formula  symmetry  system  theory  result
intermetallic Mo2Cr3Fe  R-3m  uniaxial ε_[11-20] = +3%, ε_⊥ = 0  HSE  lowest zone-center optical phonon frequency (negative if imaginary) 72.69 cm^-1
AsS3Sn  R-3  -  optB88-vdW  ΔE_f -0.26 eV per atom
O8SiSn3  P-4m2  P = 2.5 GPa  HSE12s  lowest zone-center optical phonon frequency (negative if imaginary) -254.2 cm^-1
lithium nickel germanide (LiNi2Ge)  Immm  -  PBEsol+DMFT  highest long-lived on-site d-electron moment in the paramagnetic (PM) phase 0.091 μB; largest instantaneous d-electron local moment 0.957 μB; quasiparticle mass renormalization 1.340
intermetallic Ta4NiCo  I422  [001] axis strained uniaxially by +0.5%  HSE  density of states within about 0.2 eV of the Fermi energy 0.729 states/eV per atom; E_strain 0.413 meV atom⁻¹; uniaxial stress σ (positive in tension) 1.746 GPa
intermetallic PdAg7  Fm-3m  -  r²SCAN  atomic volume 16.9 Å³/atom
Ba2MnO3  Immm  on the lattice of Sr2MnO3  HSE  density of states within about 0.2 eV of the Fermi energy 0.084 states/eV per atom; spin polarization near the Fermi level 38.39 %; maximum local spin moment 3.041 μB
calcium aluminum bismuth oxide (Ca2AlBiO6)  R3  -  DFT-LDA  computed electronic band gap 2.05 eV